First-principles data

NaZnBO3 (space group C2/c, No. 15) by SevenNet-l3i5+D3(BJ) (machine-learned potential) → E_f -1.95 eV per atom
Nb4ZrC2N3 (space group P-6m2) by PET-OMat-S (machine-learned potential) → bulk elastic modulus 266 GPa
Fe2CoNi (space group I-4m2, No. 119) by DFT (PBEsol) → unit-cell parameter a 3.468 Å, c 7.196 Å, crystal density 8.801 g cm⁻³, nearest-neighbor distance averaged over all atoms 2.452 Å
Ca4ZnO5 (space group I4/mmm, No. 139), +3% uniaxial deformation along [001], cell otherwise fixed by DFT (PBE) → energy relative to the unstrained structure 6.389 meV atom⁻¹, uniaxial stress (tension positive) 5.056 GPa